| compound | symmetry | case | functional | remark | result | measured |
|---|---|---|---|---|---|---|
| Be$_2$Zn$_3$CdSe$_2$Te$_4$ | C2 | uniaxial [100] strain of -1% | PET-OMat-S (machine-learned potential) | - | energy relative to the unstrained cell 0.375 meV/atom; uniaxial stress, positive in tension -0.452 GPa | - |
| chalcopyrite CuInTe$_2$ | - | uniaxial [100] strain of -3% | HISS | - | calculated smallest direct gap 1.394 eV; energy relative to the unstrained cell 3.312 meV/atom; uniaxial stress, positive in tension -1.130 GPa | unstrained CuInTe2 (chalcopyrite, I-42d): band gap 0.95 eV (298 K) |
| InGa$_2$Al$_2$P$_5$ | R3m | - | DFT (PBEsol) | - | calculated band gap 1.13 eV | - |
| TiPd$_2$ | I4/mmm | uniaxial [100] strain of +1% | PET-OMAD-S (machine-learned potential) | without LO-TO splitting | highest zone-center phonon 210 cm-1 | - |
| ordered Rb$_2$Se$_{0.5}$Te$_{0.5}$ | R$\bar{3}$m | -3.6% (11$\bar{2}$0) biaxial strain, out-of-plane dimension fixed | evGW0@r²SCAN | - | calculated band gap 3.72 eV | - |
| ordered W$_{0.5}$Mo$_{0.5}$ | P4$_2$/mmc | - | PBEsol+DMFT | - | largest lasting moment of a d shell in the paramagnet 0.072 μB; largest instantaneous moment of a d shell 1.744 μB; mass enhancement of the quasiparticles 1.055 | - |
| In$_3$Al$_2$PSb$_4$ | R3m | - | GAM | - | volume 32.8 Å³/atom | - |
| Ga$_3$AlNAs$_3$ | Cm | - | DFT (PBEsol) | without LO-TO splitting | highest zone-center phonon 606 cm-1 | - |